First-principles data

PbTi$_{2}$C MAX phase, structure optimized with r2SCAN / PBEsol + Boltzmann transport with a constant mean free path (remark: not checked against measurements) / transverse orbital magnetoresistance ratio averaged over three axes for field times mean free path of 100 T nm: 1.1 % / transverse orbital magnetoresistance ratio averaged over three axes for field times mean free path of 1000 T nm: 34 % / orbital LMR at B × MFP = 100 T nm (mean of three axes): 0.61 % / orbital LMR at B × MFP = 1000 T nm (mean of three axes): 9.6 %
a-GaZnO (Ga:Zn = 1:1), Zn atom (neighbours O at 1.92, 1.94 and 2.04 Å; H at 1.84 Å; nearest metal Ga at 2.89 Å; 1.84 Å from the defect) at an O vacancy holding one H (charge 0; as H on metal; the missing O was bonded to 2 Ga and 2 Zn; nearest metals Ga at 1.6 Å, Ga at 1.7 Å, Zn at 2.1 Å, Zn at 2.4 Å and Zn at 2.9 Å) / HSE06 on r²SCAN geometries (remark: a learned potential made the glass; this form is never the stable one in HSE06) / s-projected atomic spin population (PAW sphere): 0.009 electrons / p-orbital spin population in the atom's PAW sphere: 0.013 electrons / net spin of d character in the atom's projector augmented-wave sphere: 0.006 electrons
H adatom on Rh(111) precovered with 4.0 CO per nm², periodic surface cell of 1.01 square nanometres / rev-vdW-DF2 / d$_{min}$(H–Rh), adsorbate H to surface Rh: 1.84 Å
nitrogen substituting for oxygen in amorphous indium gallium zinc oxide (In:Ga:Zn = 4:1:1), O site originally coordinated by Zn (2.02 Å) and three In (2.16, 2.16 and 2.39 Å) / DD-PBE0 (remark: a learned potential made the glass; not checked against measurements, and a related check on crystals missed; one site in one model) / ΔE$_{rxn}$ of O vacancy filling (½N$_{2}$ reference, charge 0 → -1, E$_{F}$ = E$_{C}$, negative when favored): 0.30 eV / ΔE$_{rxn}$ of O vacancy filling (½N$_{2}$ reference, charge +2 → -1, E$_{F}$ = E$_{C}$, negative when favored): 0.15 eV
Ta on W's site in amorphous W2N, mean over sites / r²SCAN (remark: not checked against measurements; a learned potential made the glass) / substitution energy with bulk Ta and bulk W as reference states: -0.68 eV
gaseous SbH2F⁻, doublet, anion of: fluorodihydridoantimony / ωB97X-D3(BJ) / zero-point vibrational energy (ZPVE): 0.339 eV
clean AlN(10$\bar{1}$0) surface, surface Al atom (bonded to 3 N, and to O of the adsorbate; 0.1 Å above the adsorbate-free surface's top heavy atom; one of 2 alike) beside reacted H2O2 (split into O2 (on Al) and 2 × H (on N)), coverage 1.08 × 10¹⁴ cm⁻² / PBEsol ΔSCF on r²SCAN+rVV10 geometries (remark: its lab check passed, but had no case like this; its calibration, in a metal, may not carry over; other products may be lower) / Al 2p3/2 binding energy (referenced to the vacuum level of the adsorbate-free surface, calibrated to one measured line): 77.72 eV
SiF$_{3}$* → SiF$_{2}$* + F* on the Si-terminated Mo$_{3}$Si(110) surface / RPBE//rev-vdW-DF2 (remark: not checked against measurements) / reaction energy relative to isolated adsorbed species, without coadsorbate interactions: 0.32 eV